At the PBE0-D3(BJ) on r2SCAN+rVV10 geometries level, the reaction In-O + H2O → In-OH + H-O of one molecule with one In-O bond in vitreous InGaZnO4 (at one 2.09 Å bond picked as typical, with the attacked In bonded to 5 O, and the leaving O to 1 Ga, 1 Zn and 1 In at angles of 102° and 137° to the bond) (remark: not checked against measurements; a learned potential made the glass; other bonds change too; the search is unsure in glasses with a metal) shows a pre-reaction complex (PRC) formation energy from the free gas molecule and the empty glass host of -0.24 eV.
According to transition-state theory on RPBE//r2SCAN+rVV10, the etch step (*O)SiF3 + CF2(g) → SiF3-CF2-*O (CF2 inserting into the Si-O back bond; once the site has reacted with 2 HF) on amorphous SiO2 with 4.1 OH per nm² (at a site where one Si atom starts bonded to F at 1.56, F at 1.57, F at 1.57, O at 1.60 Å, 1.45 nm² cell) (remark: r2SCAN+rVV10 missed its lab check on barriers; one patch of a glass that a learned potential made; one site of one small amorphous model; the surface is metastable, as it has a lower form) has a log10(rate/s⁻¹) per free site, from the gas at 1 Torr and 25 °C of -12.5, a log10(rate/s⁻¹) per free site, from the gas at 1 Torr and 250 °C of -6.9 and a log10(rate/s⁻¹) per free site, from the gas at 1 Torr and 600 °C of -3.7.